Simulation summary

crystal  space group  system  functional  remark  result  expt.
DyRuAsO  P4/nmm  (100) facet, 4.0 Å slab  GGA-PBEsol  -  surface energy 1.49 J m-2  -
MgC2 (magnesium acetylide)  P4_2/mnm  substitutional tellurium on the magnesium site (Te_Mg), 1/8 substitution  r2SCAN+rVV10  doubtful: it includes the strain energy of another functional's geometry  energy of substitution 5.56 eV  -
Ir2AuZn3  P4/mmm  -  r2SCAN+SOC  -  DOS within ~0.4 eV of EF 0.337 states/eV per atom  -
Fe8Pt  I4/mmm  (100) surface, 4.3 Å film  r2SCAN+SOC  -  vacuum work function 3.78 eV  -
alpha-tungsten trioxide  P4/nmm  -  GGA-PBEsol  -  calculated maximum bandgap in the neighbourhood of the Fermi energy 0.567 eV; calculated E_LUMO − E_HOMO 0.567 eV  WO3 (monoclinic): band gap 2.6 eV (approximate value)
HfTaSe3Te  P3m1  Sb substituting for Te, 1 in 4  rev-vdW-DF2  doubtful: it includes the strain energy of another functional's geometry  energy of substitution 0.82 eV  -
In2Al4N5As  P3m1  neutral aluminum vacancy defect (Vac_Al) (site 2 of 4), 48-atom cell, μi = μi(pure element)  r2SCAN+D4  doubtful  formation energy 0.54 eV  -
Sc2TaNbO8  P2  -  GW (G0W0 from PBEsol)  -  calculated band gap 5.53 eV  -